First-principles data

rutile TiO2 supercell (8 formula units) with 1 Hf substituting for Ti, C2 phase, (001) thin film with +2% in-plane biaxial strain, axes as in undistorted rutile, a ≤ b / LDA (remark: not checked against measurements; functionals disagree on how polar it is; undoped rutile TiO2 comes out much too soft; includes local shifts around the defects) / mean polar displacement of Ti along a 0.015 Å / mean polar displacement of Ti along b 0.015 Å / mean polar displacement of Ti along c 0.000 Å
TiO2/HfO2 superlattice (anatase structure, (001) orientation), 3 and 1 cation planes in turn, stress-free, space group C2, the ideal anatase cell's axes a ≤ b / r2SCAN+rVV10 (remark: not checked against measurements; functionals disagree on whether it's polar; its symmetry isn't settled) / mean polar displacement of Ti along a 0.016 Å / mean polar displacement of Ti along b 0.016 Å / mean polar displacement of Ti along c 0.000 Å
(Y, F) co-substituted perovskite SrTiO3 (1 Y on Ti sites and 1 F on O sites per 8 formula units), minimum-energy configuration among those sampled, fully optimized, P1 symmetry, a ≤ b ≤ c in pseudocubic notation / PBEsol (remark: not checked against measurements; omits the quantum motion that keeps real SrTiO3 non-polar; includes local shifts around the defects) / mean polar displacement of Ti along a 0.079 Å / mean polar displacement of Ti along b 0.092 Å / mean polar displacement of Ti along c 0.093 Å
anatase-phase TiO2 with 1 Ti replaced by Sc and 1 O replaced by F in a cell of 16 formula units, stress-free Pmm2 phase, lowest-energy configuration sampled, parent anatase axes ordered a ≤ b / r2SCAN+rVV10 (remark: not checked against measurements; includes local shifts around the defects) / mean polar displacement of Ti along a 0.000 Å / mean polar displacement of Ti along b 0.000 Å / mean polar displacement of Ti along c 0.012 Å / ionic polarization from formal charges 1.6 μC/cm²
anatase TiO2 with 2 Sc for Ti and 1 W for Ti in 8 formula units, lowest arrangement found, stress-free, space group Cm, the ideal anatase cell's axes a ≤ b / r2SCAN+rVV10 (remark: not checked against measurements; functionals disagree on whether it's polar; includes local shifts around the defects) / mean polar displacement of Ti along a 0.000 Å / mean polar displacement of Ti along b 0.022 Å / mean polar displacement of Ti along c 0.016 Å
(Y, H) co-doped rutile TiO2 (2 Ti-site Y and 2 interstitial H in 8 f.u.), lowest arrangement found, stress-free, space group Ima2, the ideal rutile cell's axes a ≤ b / LDA (remark: not checked against measurements; undoped rutile TiO2 comes out much too soft; includes local shifts around the defects) / mean polar displacement of Ti along a 0.028 Å / mean polar displacement of Ti along b 0.028 Å / mean polar displacement of Ti along c 0.000 Å / ionic polarization from formal charges 4.4 μC/cm²
perovskite phase of PbTiO3, sp. gr. P4mm, zero applied stress, pseudo-cubic basis with c ≥ b ≥ a / r2SCAN+rVV10 (remark: not checked against measurements; functionals give different forms of the perovskite cell) / mean polar displacement of Ti along a 0.000 Å / mean polar displacement of Ti along b 0.000 Å / mean polar displacement of Ti along c 0.354 Å
rutile TiO2 with 2 Ga_Ti and 1 V_O per 8-f.u. cell, 0% biaxially strained (001) film, most favorable arrangement found, P1 structure, a ≤ b in the ideal rutile setting / PBEsol (remark: not checked against measurements; functionals disagree on whether it's polar; undoped rutile TiO2 comes out much too soft; includes local shifts around the defects) / mean polar displacement of Ti along a 0.074 Å / mean polar displacement of Ti along b 0.049 Å / mean polar displacement of Ti along c 0.074 Å
rutile TiO2, (101) film at +3% biaxial strain, space group P1, the ideal rutile cell's axes / PBEsol (remark: not checked against measurements; undoped rutile TiO2 comes out much too soft) / mean polar displacement of Ti along a 0.002 Å / mean polar displacement of Ti along b 0.001 Å / mean polar displacement of Ti along c 0.001 Å / ionic polarization from formal charges 0.5 μC/cm²
perovskite cell of 8 SrTiO3 units with 4 of its strontium atoms replaced by barium, one quasi-random cell, (001) film clamped to the lattice of SrVO3, space group P42mc, pseudocubic axes a ≤ b / PBEsol (remark: not checked against measurements; for one orientation of the dopants; omits the quantum motion that keeps real SrTiO3 non-polar; includes local shifts around the defects) / mean polar displacement of Ti along a 0.000 Å / mean polar displacement of Ti along b 0.000 Å / mean polar displacement of Ti along c 0.271 Å
perovskite cell of 4 SrTiO3 units with 1 of its strontium atoms replaced by barium, (111) film at 0% biaxial strain, space group Pm, pseudocubic axes a ≤ b ≤ c / LDA (remark: not checked against measurements; for one orientation of the dopants; its symmetry isn't settled; omits the quantum motion that keeps real SrTiO3 non-polar; includes local shifts around the defects) / mean polar displacement of Ti along a 0.027 Å / mean polar displacement of Ti along b 0.039 Å / mean polar displacement of Ti along c 0.039 Å
(La, Al) co-substituted perovskite SrTiO3 (1 La on Sr sites and 1 Al on Ti sites per 4 formula units), lowest-energy configuration found, (001) film under +1% biaxial strain, space group P1, pseudocubic axes with a ≤ b / PBEsol (remark: not checked against measurements; for one orientation of the dopants; omits the quantum motion that keeps real SrTiO3 non-polar; includes local shifts around the defects) / mean polar displacement of Ti along a 0.041 Å / mean polar displacement of Ti along b 0.002 Å / mean polar displacement of Ti along c 0.006 Å